Simulation summary

Within harmonic transition-state theory on RPBE//rev-vdW-DF2, H abstraction from H₂O* forming OH* and H* on Ru(101̄5) functionalized with 1.8 acac per nm² (1.69 nm² cell, acac: acetylacetonate) is found to have a base-10 logarithm of the per-site reverse rate constant in s⁻¹ at 300 °C and unit coverages of -0.7.

the reaction RhO(Cp)* → RhO* + (Cp)* on Rh(100) was studied in harmonic transition-state theory on r2SCAN+rVV10//rev-vdW-DF2 (remark: the same calculation in rev-vdW-DF2 missed its lab check on barriers), where its base-10 logarithm of the per-site reverse rate constant in s⁻¹ at 300 °C and unit coverages equals 4.7.